Simulation summary

rev-vdW-DF2 gives beta-tin monoselenide (Cmcm, no. 63) ((010) biaxial strain, ε = +0.75%) a longest Sn–X distance (X = first-shell neighbor) of 3.046 Å and a relative change in the (010) interplanar spacing of -0.120 %.
MACE-MPA-0+D3(BJ) (machine-learned potential) predicts that MgZn5O6 (Cm) (+2.4% uniaxial strain along [100]) has an E(ε) − E(0) of 2.468 meV/atom and a uniaxial tensile stress (negative in compression) of 2.744 GPa.